We ran HSE06+D3(BJ) on GaS (R3m) (remark: doubtful: it includes the strain energy of another functional's geometry) and found that its formation energy from the elements is -0.83 eV per atom. In the lab, GaS (P63/mmc) shows a formation enthalpy of -50 kcal/mol, or -1.08 eV/atom (298 K).
When CaAl2PtPb (Fmm2) is calculated with SevenNet-0 (machine-learned potential) (remark: doubtful: it relaxed to a cell whose proportions differ from the given one's by over 8%), the mean atomic volume is 22.4 Å³/atom.
We ran GGA-PBEsol on ordered Mg0.4Cd0.4Zn0.2S (Imm2) (remark: without LO-TO splitting) and found that its highest optical phonon frequency at Γ is 394 cm⁻¹.
We ran rev-vdW-DF2 on hexagonal BN (ε_[11-20] = +1%, uniaxial) and found that its E_strained − E_unstrained is 2.241 meV per atom and its longitudinal stress in uniaxial tension (+) or compression (−) is 8.242 GPa.
We ran PET-OMat-S (machine-learned potential) on MgO7Zn6 (R3m) and found that its K_0 is 126 GPa.
When MgZn5SSe5 (Pm) is calculated with DFT-LDA, the hole conductivity effective mass (directional harmonic mean) is 0.255 m_0.
When ordered AgBiSe0.5Te1.5 (C2/m) is calculated with MACE-MPA-0 (machine-learned potential), the G_H is 13.63 GPa, the polycrystalline Young's modulus (Hill) is 36.10 GPa, the polycrystalline Poisson's ratio ν (Hill average) is 0.325, the polycrystalline longitudinal sound velocity is 2.599 km/s, the speed of sound (shear waves, polycrystal) is 1.324 km/s and the Debye temperature from elastic constants is 143.4 K.
When CaCdMg2O4 (Cmmm) (-1.5% biaxial strain parallel to (001)) is calculated with GGA-PBEsol (remark: without LO-TO splitting), the highest optical phonon frequency at Γ is 580 cm⁻¹.
We ran HSE06 hybrid DFT on CuPd2Sn4 (R-3m) (remark: without LO-TO splitting) and found that its highest optical phonon frequency at Γ is 210 cm⁻¹.
When AlGeK (P-6m2) is calculated with r2SCAN+rVV10, the formation energy from the elements is -0.21 eV per atom.
We ran SCAN on CoCu2InPd (P3m1) (keeping the CoPdAu2In lattice) and found that its mean density of states in a window of roughly ±0.2 eV centred on E_F is 0.512 states/eV per atom, its spin polarisation in the vicinity of the Fermi level is -22.07 % and its maximum spin magnetic moment on a single atom is 2.047 μ_B.
When ordered MgS0.25Se0.75 (R3m) is calculated with r2SCAN meta-GGA (remark: without LO-TO splitting), the highest optical phonon frequency at Γ is 372 cm⁻¹.
We ran HSEsol on Pt4ZnCuAl2 (Cmmm) and found that its mean atomic volume is 13.7 Å³/atom.
We ran GGA-PBEsol on CoSi2 (I4/mcm) and found that its formation energy from the elements is -0.48 eV per atom. In the lab, CoSi2 (Fm-3m) shows a formation enthalpy of -24.6 kcal/mol (298 K).
We ran optB88-vdW on Pd2PtS4SeTe (P1) and found that its formation energy from the elements is -0.38 eV per atom.
When AuZnZr2 (Pmmm) is calculated with PET-OMat-S (machine-learned potential) (remark: without LO-TO splitting), the highest optical phonon frequency at Γ is 198 cm⁻¹.
When In5P2As2Sb (R3m) is calculated with r2SCAN meta-GGA (remark: without LO-TO splitting), the highest optical phonon frequency at Γ is 320 cm⁻¹.
When Cu4Zr2Se3S3 (Cm) is calculated with DFT-LDA, the calculated band gap E_g is 0.35 eV.
We ran GAM on N3TaZn2 (Cmc21) and found that its one-third of the trace of the high-frequency dielectric tensor is 6.368 and its directionally averaged long-wavelength refractive index is 2.523.
We ran DFT-LDA on ordered AlP0.8As0.2 (I-4) (at 2 gigapascals) and found that its mean atomic volume is 20.1 Å³/atom.
We ran PET-OMat-S+D3(BJ) (machine-learned potential) on Mg2Ge2P3Sb (C2) (remark: without LO-TO splitting) and found that its highest optical phonon frequency at Γ is 378 cm⁻¹.
When Sc3ZnS (Pm-3m) is calculated with DFT-LDA, the formation energy from the elements is -0.76 eV per atom.
When AuCu2Zn (P4/mmm) is calculated with DFT-LDA, the mean density of states in a window of roughly ±0.2 eV centred on E_F is 0.306 states/eV per atom and the average v_F is 9.897 10⁵ m/s.
When ordered Mg0.2Zn0.8Se (R3m) is calculated with r2SCAN meta-GGA, the hole conductivity effective mass (directional harmonic mean) is 0.347 m_0.
When ordered Mg0.25Cd0.75Se (C2/m) is calculated with r2SCAN meta-GGA, the lowest zone-center optical phonon frequency (negative if imaginary) is 42.92 cm⁻¹.
We ran GGA-PBEsol on Al3NAs2 (I-4m2) (+4.5% biaxial strain in the (001) plane) and found that its lowest zone-center optical phonon frequency (negative if imaginary) is 85.07 cm⁻¹, its mean κ_lat (T = 300 K) is 11.03 W m-1 K-1, its κ_L (⊥ c, 300 K) is 12.86 W m-1 K-1 and its average κ_L at 300 K (isotopically pure) is 11.03 W m-1 K-1.
We ran r2SCAN meta-GGA on BeCd2Hg2Se5 (I-4m2) (remark: without LO-TO splitting) and found that its highest optical phonon frequency at Γ is 453 cm⁻¹.
When AgGeLaMgSi (C2221) is calculated with SevenNet-0 (machine-learned potential), the speed of sound (shear waves, polycrystal) is 2.115 km/s and the Debye temperature from elastic constants is 256.0 K.
When Ba3SSe2 (C2/c) is calculated with GGA-PBEsol, the mean atomic volume is 34.0 Å³/atom.
When AuAgSn (P4/nmm) is calculated with vdW-DF-C09, the mean density of states in a window of roughly ±0.2 eV centred on E_F is 0.330 states/eV per atom.
We ran HSE06 hybrid DFT on ScSe3Y (P21/m) (keeping the ScBiSe3 lattice) and found that its mean nearest-neighbour (NN) spacing is 2.715 Å and its ⟨d⟩ from the Y site to its 6 NNs is 2.923 Å.
When BaO4Pb3 (I4mm) is calculated with MACE-MPA-0 (machine-learned potential), the mean atomic volume is 23.6 Å³/atom.